Simulation summary

At the LAK on r2SCAN geometries level, a Zn atom (bonded to 4 O at 1.92 to 2.08 Å) (the lower in coupling of 2 such) in amorphous oxide of Ga and Zn in the atomic ratio 1:5 (undefected host, quenched structure no. 6) (remark: such values missed their lab check; a learned potential made the glass) shows a ⁶⁷Zn quadrupole coupling C_Q (eQV_zz/h) of 22.9 MHz.